DFT results

At the r2SCAN, from the optical spectrum level, CsNaAu (Cmcm) shows a Drude plasma energy ħω_p of 2.08 eV.
According to r2SCAN, from the optical spectrum, Li15Cu8Al6 (R-3m) has a Drude plasma energy ħω_p of 5.77 eV.
At the r2SCAN, from the optical spectrum level, NaSrHg2 (Amm2) shows a Drude plasma energy ħω_p of 4.24 eV.
At the r2SCAN+rVV10, from the optical spectrum level, Ti3O5 (C2/m) shows a Drude plasma energy ħω_p of 3.72 eV.
At the r2SCAN, from the optical spectrum level, Cu2SnTe3 (Pm) (wavelength: 633, thickness: 10) shows a Drude plasma energy ħω_p of 3.54 eV.
According to r2SCAN, from the optical spectrum, BaAg2Ge2 (I4/mmm) has a Drude plasma energy ħω_p of 5.16 eV.
According to r2SCAN+rVV10, from the optical spectrum, SnTaS2 (P63/mmc) has a Drude plasma energy ħω_p of 4.34 eV.
According to r2SCAN, from the optical spectrum, SrMgHg2 (Fm-3m) has a Drude plasma energy ħω_p of 6.46 eV.
According to r2SCAN, from the optical spectrum, LiZrPt2 (P4/mmm) has a Drude plasma energy ħω_p of 5.06 eV.
According to r2SCAN, from the optical spectrum, ScNb3S5 (P3m1) has a Drude plasma energy ħω_p of 3.28 eV.
At the r2SCAN+rVV10, from the optical spectrum level, BaSn3 (P63/mmc) shows a Drude plasma energy ħω_p of 5.32 eV.
At the r2SCAN+rVV10, from the optical spectrum level, LiBiSb2 (P4/mmm) shows a Drude plasma energy ħω_p of 9.18 eV.
At the r2SCAN, from the optical spectrum level, Mg2PtGa (Fm-3m) shows a Drude plasma energy ħω_p of 8.40 eV.
At the PBEsol, from the optical spectrum level, MgAuCd (I4mm) (wavelength: 350, thickness: 10) shows a Drude plasma energy ħω_p of 7.55 eV.
At the r2SCAN, from the optical spectrum level, PdCd2 (Pnma) (wavelength: 747, thickness: 10) shows a Drude plasma energy ħω_p of 6.70 eV.
At the r2SCAN, from the optical spectrum level, ordered W0.8Mo0.2 (I4/m) (wavelength: 633, thickness: 10) shows a Drude plasma energy ħω_p of 7.34 eV.
According to PBE, from the optical spectrum, Li3Hg (P63/mmc) (wavelength: 300, thickness: 10) has a Drude plasma energy ħω_p of 5.67 eV.
At the r2SCAN, from the optical spectrum level, CaIn7Ga (Fmm2) shows a Drude plasma energy ħω_p of 6.67 eV.
According to PBE, from the optical spectrum, CaSn3 (Pm-3m) (wavelength: 633, thickness: 10) has a Drude plasma energy ħω_p of 4.87 eV.
According to r2SCAN, from the optical spectrum, MgHfB4 (P6/mmm) has a Drude plasma energy ħω_p of 4.89 eV.
At the PBEsol, from the optical spectrum level, Pd4ZnAl3 (R-3m) (wavelength: 633, thickness: 10) shows a Drude plasma energy ħω_p of 7.76 eV.
According to PBEsol, from the optical spectrum, Ca3Pd (Cmcm) (wavelength: 633, thickness: 10) has a Drude plasma energy ħω_p of 2.54 eV.
According to PBE, from the optical spectrum, MgNbPt (F-43m) (wavelength: 633, thickness: 10) has a Drude plasma energy ħω_p of 4.02 eV.
According to r2SCAN, from the optical spectrum, Mg5Hg3Sb (P63/mcm) has a Drude plasma energy ħω_p of 4.83 eV.